DFT results

| compound | symmetry | case | expt. | theory | result |
|---|---|---|---|---|---|
| NiRuSi₂ | P2₁ | (001)-plane biaxial strain: -3.6% | - | GGA-PBEsol | longest Ni–X distance (X = first-shell neighbor) 2.869 Å; strain perpendicular to the (001) plane 3.878 % |
| CNNbV | P4/mmm | - | - | GGA-PBEsol | mean atomic volume 9.8 Å³ per atom |
| Ni₂SSe | P4mm | - | - | rev-vdW-DF2 | elastic stiffness coefficient c13 22.41 GPa; elastic stiffness coefficient c33 44.34 GPa; elastic stiffness coefficient c44 10.60 GPa; Poisson's ratio (Voigt–Reuss–Hill average) 0.325 |
| Al₃Cu₃Ni₂ | C2/m | (010)-plane biaxial strain: -1.5% | - | r²SCAN | electronic density of states near the Fermi level (within about 0.2 eV) 0.323 states/eV per atom |
| Al₂InO₆Sc | P2₁/c | - | - | r²SCAN | mean atomic volume 10.9 Å³ per atom |
| Hf4S7Se | P3m1 | - | - | r²SCAN+D3(BJ) | mean atomic volume 22.8 Å³ per atom |
| Br₁₂CdCs₄Pb₃ | Im3̄m | - | - | LAK | heat of formation -1.66 eV/atom |
| AlInN₂ | P3m1 | (101̄0)-plane biaxial strain: -2% | Al0.5In0.5N (alloy, wurtzite, P63mc): optical gap = 2.56 eV (film, sputtered on sapphire, degenerate n-type 10^20-10^21 cm-3, Burstein-Moss shifted) | HSE06@PBE | theoretical E_gap 2.14 eV |